{"formula": "rock-salt HfN", "sg": "Fm-3m, cubic", "case": "(210)-oriented surface", "xc": "r2SCAN+rVV10", "work function [eV]": 2.9, "experiment": "HfN (Fm-3m): work function = 3.7 eV"}
{"formula": "Zr2SiN", "sg": "P6_3/mmc, hexagonal", "case": "(10-11)-oriented surface", "xc": "DFT-r2SCAN", "work function [eV]": 3.6}